Calculated properties

With MACE-MPA-0 (machine-learned potential), we obtain for Nb2Cu3Ni (P63/mmc) a lowest optical phonon at the zone centre (negative if imaginary) of 82.23 cm⁻¹. With SevenNet-l3i5 (machine-learned potential), we obtain for YTiH6 (#225) a lowest optical phonon at the zone centre (negative if imaginary) of -329.4 cm⁻¹. Calculations on HfPtGe (#189) with PET-MAD-S 1.6 (machine-learned potential) yield a lowest optical phonon at the zone centre (negative if imaginary) of 43.16 cm⁻¹. Calculations on LiMg2La (#225) with SevenNet-0 (machine-learned potential) yield a lowest optical phonon at the zone centre (negative if imaginary) of 130.7 cm⁻¹.